Calculated properties

| crystal | system | theory | result |
|---|---|---|---|
| sinoite (Si2N2O) | B_Si, defect charge -1, C1 point symmetry | RPBE at r2SCAN's lattice | boron–oxygen bond distance in the defect center 1.493 Å |
| wurtzite BeO | B_Be-Vac_Be pair, defect charge +1, C1 point symmetry | DFT-r2SCAN | shortest B–O bond length at the defect 1.425 Å; total spin magnetic moment 2 μB |
| gaseous triethoxyborane (B(OEt)3) | B atom (bonded to 3 O), isolated molecule | r2SCAN+rVV10 | boron–oxygen bond length 1.37 Å |